At the hybrid DFT (HSE06) level, the Ir-Ni-Ag-Al compound IrNiAg2Al6 (space group No. 38) shows a density of states within about 0.2 eV of the Fermi energy of 0.193 states/eV per atom.
At the DFT (PBEsol) level, ZrMnGe (space group P-62m) (spins 120° order) shows a density of states within about 0.2 eV of the Fermi energy of 1.078 states/eV per atom, a maximum site-projected spin moment of 2.195 μB and an E − E(FM start) of 58.05 meV per Mn atom.
According to DFT (r2SCAN), MnCo2Pb (space group Fm-3m) (-0.75% uniaxial strain along [001]) has a density of states within about 0.2 eV of the Fermi energy of 0.649 states/eV per atom, an avg. Fermi velocity vF of 3.946 10⁵ m/s, a spin polarization around the Fermi energy of -25.12 %, a maximum site-projected spin moment of 3.587 μB, a strain-induced change in total energy of 0.262 meV atom⁻¹ and a uniaxial stress σ (positive in tension) of -0.890 GPa.
At the hybrid DFT (HSE06) level, the Mn-Co-Ni compound Mn4Co3Ni (space group No. 123) shows a density of states within about 0.2 eV of the Fermi energy of 0.502 states/eV per atom, a spin polarization around the Fermi energy of -58.45 % and a maximum site-projected spin moment of 3.656 μB.
At the DFT (PBEsol) level, TaZrAl4 (space group F-43m) (on the lattice of HfZrAl4) shows a density of states within about 0.2 eV of the Fermi energy of 0.467 states/eV per atom.
At the DFT (PBEsol) level, the Ru-Rh-Co-Al compound RuRhCo2Al4 (space group No. 139) shows a density of states within about 0.2 eV of the Fermi energy of 0.282 states/eV per atom, a Hill-averaged shear modulus GH of 127.3 GPa, a polycrystalline Young's modulus (Hill) of 316.1 GPa, an elastic stiffness constant C11 of 376.4 GPa, an elastic stiffness constant C12 of 105.1 GPa and an elastic stiffness constant C13 of 126.9 GPa.
According to DFT (r2SCAN), the Ti-Cu compound Ti2Cu3 (space group No. 139) (+2.25% shear strain between [001] and [100]) has a density of states within about 0.2 eV of the Fermi energy of 0.537 states/eV per atom, a spin polarization around the Fermi energy of -18.11 % and a maximum site-projected spin moment of 0.515 μB.
According to r2SCAN+D3(BJ), VReSe3Te (space group No. 6) (-2% biaxial strain in the (001) plane) has a density of states within about 0.2 eV of the Fermi energy of 0.294 states/eV per atom, a strain-induced change in total energy of 10.20 meV atom⁻¹ and a ⟨σ∥⟩ (tension positive) of -3.968 GPa.
According to DFT (r2SCAN), RhNi3Cu3Al (space group R3m) has a density of states within about 0.2 eV of the Fermi energy of 0.732 states/eV per atom.
According to DFT (PBEsol), HfTiAu2 (space group C2/m) (+3.6% uniaxial strain along [100], other dimensions held) (remark: doubtful: it relaxed to a cell whose proportions differ from the given one's by over 8%) has a density of states within about 0.2 eV of the Fermi energy of 0.826 states/eV per atom, a spin polarization around the Fermi energy of 14.86 %, a maximum site-projected spin moment of 0.897 μB, a strain-induced change in total energy of 14.44 meV atom⁻¹ and a uniaxial stress σ (positive in tension) of 6.910 GPa.
At the PBEsol+SOC level, Ce2CN2O2 (space group No. 164) shows a density of states within about 0.2 eV of the Fermi energy of 1.734 states/eV per atom, a maximum site-projected spin moment of 0.840 μB and a maximum absolute m_orb over all atomic sites of 0.753 μB.
At the mBEEF level, Ta2MoGe2Si4 (space group No. 21) shows a density of states within about 0.2 eV of the Fermi energy of 0.230 states/eV per atom.
At the DFT (PBEsol) level, magnesium zinc telluride (Mg2ZnTe3) (space group No. 71) shows a density of states within about 0.2 eV of the Fermi energy of 0.283 states/eV per atom.
According to MS0, NiAs-type molybdenum mononitride (at 1.5 GPa) has a density of states within about 0.2 eV of the Fermi energy of 0.448 states/eV per atom and an avg. Fermi velocity vF of 7.253 10⁵ m/s.
According to DFT (PBEsol), Mn6CN2 (space group No. 162) (at 15 GPa) has a density of states within about 0.2 eV of the Fermi energy of 0.993 states/eV per atom, a spin polarization around the Fermi energy of 16.50 %, a maximum site-projected spin moment of 1.580 μB, an E_MAE (easy axis > 0) of 0.046 meV atom⁻¹, a magneto-crystalline anisotropy energy (MAE) per volume (positive values favour an easy axis) of 0.827 MJ/m³ and an orbital moment of the most magnetic element of 0.007 μB.
At the AM05 level, the V-Ir-Co-Ga compound VIrCoGa (space group No. 216) shows a density of states within about 0.2 eV of the Fermi energy of 0.592 states/eV per atom, an avg. Fermi velocity vF of 1.717 10⁵ m/s, a spin polarization around the Fermi energy of 90.67 % and a maximum site-projected spin moment of 1.333 μB.
At the DFT (PBEsol) level, the V-W compound VW8 (space group No. 139) (+1.8% shear strain between [100] and [001]) shows a density of states within about 0.2 eV of the Fermi energy of 0.408 states/eV per atom, a strain-induced change in total energy of 2.154 meV atom⁻¹ and a shearing stress of 2.500 GPa.
At the rVV10 level, Hf2S3Te (space group No. 156) (on the lattice of Pt2S3Te) shows a density of states within about 0.2 eV of the Fermi energy of 0.195 states/eV per atom, a Hill-averaged shear modulus GH of 42.53 GPa, a polycrystalline Young's modulus (Hill) of 112.5 GPa, an elastic stiffness constant C11 of 153.3 GPa, an elastic stiffness constant C12 of 57.11 GPa and an elastic stiffness constant C13 of 95.59 GPa.
At the HSE06+D3(BJ) level, tantalum platinum selenide (TaPtSe4) (space group No. 10) shows a density of states within about 0.2 eV of the Fermi energy of 0.333 states/eV per atom.
According to hybrid DFT (HSE06), the Fe-Ga-Tl compound Fe6GaTl (space group No. 123) (+1.5% biaxial strain in the (001) plane, other dimensions held) has a density of states within about 0.2 eV of the Fermi energy of 0.417 states/eV per atom, a spin polarization around the Fermi energy of -40.06 % and a maximum site-projected spin moment of 3.020 μB.
At the DFT (PBEsol) level, Zr3Ta3Si4 (space group Amm2) shows a density of states within about 0.2 eV of the Fermi energy of 0.323 states/eV per atom.
According to hybrid DFT (HSE06), the Ni-Pd-Sn compound Ni2PdSn (space group No. 40) (at 4 GPa) has a density of states within about 0.2 eV of the Fermi energy of 0.302 states/eV per atom.
According to DFT (r2SCAN), AuCu2Hg (space group I-4m2) has a density of states within about 0.2 eV of the Fermi energy of 0.277 states/eV per atom and an avg. Fermi velocity vF of 12.41 10⁵ m/s.
According to DFT (PBEsol), La2Zn6SiGe (space group No. 38) has a density of states within about 0.2 eV of the Fermi energy of 0.264 states/eV per atom.